Computed values

Q: What does GFN1-xTB (tight binding) give for As2 In4 N1 P1 (I-4)?
A: The lowest optical phonon at the zone centre (negative if imaginary) is 26.18 cm⁻¹.

Q: What does r2SCAN+rVV10 give for Mo1 S6 V2 (R-3) ([11-20] axis strained uniaxially by +0.8%)?
A: The lowest optical phonon at the zone centre (negative if imaginary) is -48.57 cm⁻¹.

Task: estimate the DFT (PBEsol) result for Cu4ZnAl (C2/m) (-1.5% biaxial strain in the (100) plane).
Answer: lowest optical phonon at the zone centre (negative if imaginary) 129.5 cm⁻¹

Q: What does DFT (r2SCAN) give for In1 Sc2 Zn1 (P4/mmm) (applied [100]–[001] shear of +4.5%)?
A: The lowest optical phonon at the zone centre (negative if imaginary) is 106.8 cm⁻¹.